Calculated properties

formula	space group	case	functional	theoretical Eg (direct) [eV]	experiment
trigonal Cs3Sb2Br9	P-3m1	-1% uniaxial strain along [1-100]	HSE06 hybrid DFT	2.594	unstrained Cs3Sb2Br9 (trigonal, P-3m1): optical gap = 2.3 eV
ZrTi3O8	P-4m2	-	r2SCAN meta-GGA	2.572	-
SiC	Amm2	(001) plane strained biaxially by +2%	DFT (PBE)	0.390	unstrained SiC (3C, F-43m): smallest direct gap = 6.0 eV (298 K)
zinc blende AlAs	F-43m	(001) plane strained biaxially by +2.25%, remaining dimensions unchanged	HSE06@PBE	2.310	unstrained AlAs (F-43m): smallest direct gap = 3.0 eV (298 K)
1T-SnSe₂	-	-	DFT-LDA	0.692	smallest direct gap = 1.62 eV (CdI2 type, single crystal, 300 K, forbidden direct transitions, optical absorption edge)
sodium copper bromide (Na₃CuBr₄)	P-43m	-	HSEsol	3.385	-
Sb₄SeTe₅	P1	(100) plane strained biaxially by +1%	HSE06@PBE	0.406	-
magnesium cadmium mercury telluride (Mg₂CdHgTe₄)	Cm	(001) plane strained biaxially by -1.5%	HSE06@PBE	1.789	-
yttrium copper selenide (YCu₃Se₃)	R-3	-	HSE06 hybrid DFT	2.191	YCu3Se3 (trigonal, P-3): band gap = 0.88 eV (thermal gap from conductivity)
gallium aluminum antimonide (Ga₂AlSb₃)	Imm2	under 4.5 GPa	DFT (PBE)	0.738	-
aluminum tantalum oxide (AlTaO₄)	Cmc2₁	-	HSEsol	4.771	-
CdSn2GeO4	Cm	at 3 GPa	HSE06@PBE	1.400	-
W₂S₃Se	-	nanosheet	HSE06@PBE	2.405	-
ZrGeSi2O8	Imm2	-	DFT (PBEsol)	2.688	-
cesium lead chloride (CsPbCl₃)	R3m	-	GW (G0W0 from PBE)	3.339	-
lithium gold chloride (Li₂AuCl₃)	P-3m1	-	DFT (PBEsol)	1.856	-